Compound, Space group, System, Functional, Remark, Result
tetragonal tantalum selenide (Ta2Se), "P4/nmm, No. 129", "Lu_Ta (14-fold site), 1/16 substitution", r²SCAN+D3(BJ), -, density of states within about 0.4 eV of the Fermi energy 0.492 states/eV per atom
YZrB4, P6/mmm, "(11-20) surface, 8.0 Å film", PET-MAD-S 1.6 (machine-learned potential), -, surface energy γ 2.72 J m⁻²
Ag5Sn, Cmmm, -, LDA (VWN), -, density of states within about 0.2 eV of the Fermi energy 0.296 states/eV per atom
tetragonal intermetallic Sc4WRu5, "P4/mmm, No. 123", -, PBEsol, -, elastic stiffness c33 292.1 GPa; elastic stiffness c44 68.76 GPa; polycrystalline Poisson's ratio ν (Hill average) 0.308; isotropic aggregate VP 5.500 km/s; transverse sound velocity vt of the polycrystalline aggregate 2.897 km/s; elastic Debye temperature θD 385.9 K
trigonal hafnium zirconium tin selenide (Hf2ZrSn2Se10), "P-3m1, No. 164", "S_Se (site 5 of 5), 1/30 substitution", HSE06+D3(BJ), -, calculated maximum gap around the Fermi energy 0.892 eV; calculated occupied-unoccupied gap 0.892 eV
hexagonal intermetallic LaIr3Zn2, "P6/mmm, No. 191", -, r2SCAN, -, a 5.480 Å; c-axis lattice parameter 4.013 Å
Ga3B5N4As4, Cm, "neutral N vacancy (site 1 of 4), 32-atom cell", r2SCAN, -, mean outward relaxation of the nearest neighbours around the defect 0.244 Å; maximum host-atom displacement 0.646 Å
BaMoF6, R-3m, -, PET-OMat-S (machine-learned potential), doubtful: the cell is unstable against strain in DFT, elastic stiffness c11 65.32 GPa; elastic stiffness c12 43.68 GPa; elastic stiffness c13 24.87 GPa; elastic stiffness c33 91.65 GPa; elastic stiffness c44 2.36 GPa
Sn5Ge2Si9, P1, "As substituting for Ge (next to 1 Ge, 1 Si and 2 Sn), 1 in 4", HSE06, -, calculated occupied-unoccupied gap 0.000 eV
calcium lanthanum silicide (CaLaSi2), -, "(001) slab, roughly 13 angstroms thick, using the ordered phase's crystallographic axes, outermost silicon atoms replaced by gallium", PBEsol, -, average distance from each atom to its closest neighbor 2.766 Å; thickness t measured between outermost atomic centres 12.34 Å; dNN between a substituted site and the rest of the film 2.536 Å
Sc2AsSb, R-3m, "Sn substituting for Sb, 1 in 7", PET-MAD-S 1.6 (machine-learned potential), -, ΔE_sub 1.41 eV
InSb3Te6, Pm, -, r²SCAN+D3(BJ), doubtful: the gap is so narrow that the bands may be crossed or inverted, calculated band gap Eg 0.03 eV
Mg3Sn2ZnO6, Pm, "neutral Sn vacancy (site 1 of 2), 24-atom cell", PBE0-1/3, -, calculated occupied-unoccupied gap 2.626 eV
monoclinic strontium vanadium oxide (SrVO3), "P21/m, No. 11", "(010) face, t_film = 5.9 Å", PET-OMat-S+D3(BJ) (machine-learned potential), -, surface energy γ 0.88 J m⁻²
triclinic HfSnS3Se, "P-1, No. 2", -, optB86b-vdW, -, calculated maximum gap around the Fermi energy 0.442 eV; calculated occupied-unoccupied gap 0.442 eV
Mn3Pt, Pm-3m, "Li substituting for Mn, 1 in 24", PBEsol, doubtful, a 3.654 Å; average bond length at the dopant site (12 nearest neighbors) 2.609 Å; relative variation of the volume per atom 5.285 %
orthorhombic BaTeSe, "Imm2, No. 44", "(100) face, t_film = 8.7 Å", HSE06, doubtful, vacuum work function 4.70 eV
monoclinic cesium thallium fluoride (CsTlF2), "C2/m, No. 12", "(001) face, t_film = 10.8 Å", PBEsol, -, surface energy γ 0.17 J m⁻²
rhombohedral potassium azide (KN3), "R-3m, No. 166", "(11-20) face, t_film = 6.2 Å", optB88-vdW, -, ionization potential (IP) 4.72 eV
tetragonal magnesium zinc selenide (MgZn4Se5), "I-4, No. 82", "(100) face, t_film = 13.5 Å", HSE06, -, calculated smallest direct gap 2.107 eV
RuNi2Cu2Al5, Amm2, -, PBEsol, -, V/N 12.5 Å³/atom
orthorhombic Ga5P2AsSb2, "Imm2, No. 44", "(100) face, t_film = 8.1 Å", MACE-MPA-0 (machine-learned potential), -, surface energy γ 0.49 J m⁻²
tetragonal rubidium potassium magnesium hydride (RbKMgH4), "I4mm, No. 107", "(100) face, t_film = 6.1 Å", HSE06, -, calculated smallest direct gap 3.111 eV
orthorhombic Cu6AsPS4Se4, "Amm2, No. 38", -, MACE-MPA-0 (machine-learned potential), -, G_VRH 20.40 GPa; polycrystalline Young's modulus (Hill) 54.62 GPa; ω_max(Γ) of the simulation cell 348.5 1/cm; alloy formation enthalpy from the Fmm2 parent compounds Cu3AsS2Se2 and Cu3PS2Se2 2.477 meV/atom; polycrystalline Poisson's ratio ν (Hill average) 0.339; isotropic aggregate VP 4.141 km/s